First-principles data

Q: What does PET-OMat-S (machine-learned potential) give for a neutral Zn-on-Rh antisite in RhZn7 (Fm-3m) (32-atom cell, Zn-rich)?
A: The formation energy is 0.23 eV.

Task: estimate the MS-PBEl result for the (101) face of tetragonal VIr (13.1 Å film).
Answer: density of states within about 0.2 eV of the Fermi level 0.803 states/eV per atom

Q: What does r2SCAN give for the (001) face of CaRuGa2 (Pnma) (8.8 Å film)?
A: The mean distance to the nearest neighbour is 2.572 Å, the distance between the film's outermost nuclei is 7.420 Å and the shortest distance between two atoms is 2.454 Å.

Task: estimate the LDA result for Rh2Si (Pnma).
Answer: density of states within about 0.4 eV of the Fermi level 0.673 states/eV per atom

Task: estimate the PBEsol result for La replacing Ca (La_Ca) in CaTaAs2 (R-3m) (1 in 7).
Answer: substitution energy -0.43 eV

Q: What does PBEsol+DMFT give for MnSb2S4 (P-1) (remark: not the ground state)?
A: The largest lasting moment of a d shell in the paramagnet is 4.763 μB and the largest instantaneous moment of a d shell is 4.788 μB.

Task: estimate the EAM (force field) result for the (11-20) face of PdNi5 (P-6m2) (6.3 Å film).
Answer: surface energy 1.83 J/m²

Q: What does MACE-MPA-0 (machine-learned potential) give for ZrTi3Ta6Si8 (P1)?
A: The transverse speed of sound in a polycrystal is 3.313 km/s and the elastic Debye temperature is 435.4 K.

Q: What does EAM (force field) give for the (110) surface of L10 CoNi (P4/mmm) (6.9 Å film)?
A: The surface energy is 2.76 J/m².

Q: What does rev-vdW-DF2 give for the (11-20) surface of CaCu2Al (R3m) (8.3 Å film)?
A: The density of states within about 0.2 eV of the Fermi level is 0.655 states/eV per atom.

Task: estimate the r2SCAN+rVV10 result for Pb replacing Ga (Pb_Ga) (site 1 of 2) in Ga3Al2N5 (Imm2) (1 in 15).
Answer: net spin moment of the cell 1 μB and largest spin moment on one atom 0.191 μB

Q: What does HSE06 give for Ca8Y (I4/mmm)?
A: The density of states within about 0.2 eV of the Fermi level is 0.882 states/eV per atom.